Q: What does LAK on r2SCAN geometries give for a Zn atom (bonded to 4 O and 1 H; to 5 O without the defect; 1.85 Å from the defect) at an O vacancy holding one H (charge -1; as H on metal; the missing O was bonded to 1 Ga and 2 Zn; nearest metals Zn at 1.9 Å, Ga at 2.0 Å, Zn at 2.1 Å, Ga at 2.6 Å and Zn at 2.9 Å) in amorphous InGaZnO4 (remark: such values missed their lab check; a learned potential made the glass; metals trap two of the electrons, and in HSE06 such forms are almost never as stable as charge +1; includes a lasting rearrangement of the glass)?
A: The quadrupole coupling C_Q of ⁶⁷Zn is 31.9 MHz.